When La4CuPtO8 (Cmmm) is calculated with PBEsol, the mean nearest-neighbour (NN) distance of platinum for a coordination number of 4 is 2.025 angstrom.
We ran PBEsol on Pd3PtSe4S4 (P-1) and found that its mean nearest-neighbour (NN) distance of platinum for a coordination number of 4 is 2.338 angstrom.
When PdPtSe2S2 (P-1) is calculated with PBEsol, the mean nearest-neighbour (NN) distance of platinum for a coordination number of 4 is 2.365 angstrom.
When PtSeS (P2_1/c) is calculated with PBEsol, the mean nearest-neighbour (NN) distance of platinum for a coordination number of 4 is 2.368 angstrom.